First-principles data

hybrid DFT (HSE06) run on monoclinic zirconia (P21/c), (Ga(Zr)–La(Zr)) defect complex, charge -1, spin 1/2, about C1 symmetry, nucleus: La with 7 O at 2.24 to 2.52 Å, part of the defect, 4.44 Å from the atom with the most spin (remark: this charge is never the stable one; the isotropic part lacks core polarization) finished: ¹³⁹La Fermi contact hyperfine coupling = 86.1 MHz, ¹³⁹La dipolar hyperfine term A_dip (A∥ = A_iso + 2A_dip) = 21.0 MHz
PBEsol on r2SCAN+rVV10 geometries run on SrTiO3–BaZrO3 perovskite superlattice with (111) orientation, 2 and 2 cation planes in turn, stress-free, space group P1, pseudocubic axes a ≤ b ≤ c (remark: not checked against measurements) finished: site-averaged aa component of the Ti Born effective charge tensor = 6.79 e, mean Born effective charge Z*bb of Ti = 6.79 e, mean Born effective charge Z*cc of Ti = 6.79 e, site-averaged aa component of the Zr Born effective charge tensor = 6.50 e, mean Born effective charge Z*bb of Zr = 6.50 e, mean Born effective charge Z*cc of Zr = 6.50 e
r2SCAN + one-dimensional multiphonon theory with HSE06 coupling run on β-Si3N4 (P63/m), B on Si's site next to Si on N's site, on the N site with 3 Si neighbours at a mean 1.73 Å, net spin 0 μB at charge +2 and 1 μB at charge +1 (remark: depends on where the coupling is taken; such values missed their lab check badly, and real capture can be far faster) finished: hole capture cross section by direct multiphonon emission at 300 K for the defect in charge state +1 = 1e-19 cm²
DFT (r2SCAN) run on trimolybdenum silicide (Mo3Si) (Pm-3n), Re in solid solution, rich limits set by the pure elements or spontaneous vacancies, ignoring other compounds (remark: not checked against measurements) finished: activation energy for interstitial diffusion at equilibrium under Mo-rich conditions, referenced to the most stable site = 8.46 eV, activation energy for interstitial diffusion at equilibrium under Si-rich conditions, referenced to the most stable site = 8.90 eV
DFT (r2SCAN) run on zircon-type hafnium silicate, (F(O)–Si(Hf)) defect complex, charge +1, atom: F with 1 Si at 1.65 Å and 1 Hf at 2.44 Å, part of the defect finished: F Bader charge q (ground state) = -0.85 e
DFT (r2SCAN) run on a-InGaZnO (In:Ga:Zn = 10:1:1), In atom (bonded to 5 O; 3.32 Å from the defect) at interstitial H (charge -1; as H on metal; nearest metals Ga at 1.6 Å, In at 2.9 Å, In at 3.1 Å, Zn at 3.2 Å and In at 3.3 Å) (remark: such values missed their lab check, which had only other elements; a learned potential made the glass; the structure isn't a minimum in HSE06; usually not the lowest form at this charge) finished: ¹¹⁵In nuclear quadrupole coupling constant (C_Q) = 303 MHz, ηQ = 0.68
hybrid DFT (HSE06) run on N vacancy near the interface of SiO2 on Si3N4 (model 2), 6.3 Å into the amorphous Si3N4 from interface 2, at a site bonded to 3 Si (remark: one site in one model; the defect moves or rebonds away from this site; not converged with the cell's size; this method missed its lab check) finished: effective U for charge state -1 = 1.62 eV, effective U for charge state -2 = -0.26 eV
hybrid DFT (HSE06) run on cubic diamond (carbon), (N(C)–Sn(C)) defect complex, charge 0, spin 1/2, about Cs symmetry, nucleus: N with 2 C at 1.41 Å and 1 Sn at 1.85 Å, part of the defect, 2.01 Å from the atom with the most spin finished: isotropic hyperfine parameter A_iso of ¹⁴N = 130 MHz, ¹⁴N anisotropic hyperfine constant b (A∥ = a + 2b) = 10.2 MHz, e²Qq/h (¹⁴N) = 3.99 MHz, quadrupolar asymmetry parameter ηQ = 0.85, net unpaired spin inside the atomic Voronoi polyhedron = 0.194 electrons, atomic s spin population ρs (PAW sphere) = 0.041 electrons
DFT (PBEsol) run on Si(111) slab bearing a single chemisorbed OH on every top-layer atom, band of the O-H stretch of OH bonded to Si (5 modes per cell) at the reacting site before the step O-H* + SiMe3(NMe2) → O-SiMe3* + HNMe2, 1.2 nm² cell (remark: an idealized termination) finished: bond length averaged over the stretching bonds = 0.975 Å
harmonic transition-state theory on RPBE//rev-vdW-DF2 run on reaction of adsorbed MoF6 with adsorbed Al to give adsorbed MoF5 and adsorbed AlF on Mo(321) pre-covered with 5.4 Al atoms per nm², 1.11 nm² cell (remark: a lower minimum lies just before the saddle; may be too fast, as any rise to the separated fragments isn't counted; further bonds break past the saddle) finished: log10 of the forward rate constant in s⁻¹ at 200 °C, per site at unit coverages = 10.9, log10 of the forward rate constant in s⁻¹ at 300 °C, per site at unit coverages = 11.3, log10 of the forward rate constant in s⁻¹ at 400 °C, per site at unit coverages = 11.6
r2SCAN+rVV10 run on vacuum-separated Hf0.5Zr0.5O2 (101) slab containing 6 cation planes and constructed from the tetragonal structure (space group P42/nmc), indexed on a 3.6 × 3.6 × 5.2 Å cell, Hf and Zr in alternate planes, bare, doped with 2 Sc for Hf and 1 O vacancy per 45 Å² cell, dopants in the outermost cation layer (remark: not checked against measurements; the doped film is only metastable) finished: ECN_av(Sc) = 5.45, mean distance from Sc to its bonded neighbours = 2.138 Å, average Bader charge of Sc = 2.12 e, closest Sc···Sc contact distance = 3.42 Å, shortest Sc–vacancy distance d(Sc–V_O) = 2.20 Å, average bond vector change in regions remote from the dopants = 0.01 Å
RPBE//rev-vdW-DF2 run on elementary step HCOOH* → COOH* + H* on Ir(211) precovered with 1.6 cyclopentadienyl groups per nm², 1.82 nm² cell finished: barrier height from the adsorbed reactant to the transition state = 0.20 eV, activation energy of the reverse reaction from the separately adsorbed products = 1.35 eV